First-principles data

Task: estimate the r2SCAN meta-GGA result for Si_Zn with added H near the a-HfO2/a-InGaZn4O7 interface (2.3 Å into the amorphous InGaZn4O7 from interface 1) (remark: one site in one model; not checked against measurements).
Answer: binding energy (positive if bound) relative to interstitial H 5.8 Å into the amorphous InGaZn4O7 (Fermi level at the VBM of amorphous InGaZn4O7) 0.08 eV, binding energy (positive if bound) relative to interstitial H 5.8 Å into the amorphous InGaZn4O7 (Fermi level at mid-gap of amorphous InGaZn4O7) 0.08 eV and binding energy (positive if bound) relative to interstitial H 5.8 Å into the amorphous InGaZn4O7 (Fermi level at the CBM of amorphous InGaZn4O7) 0.08 eV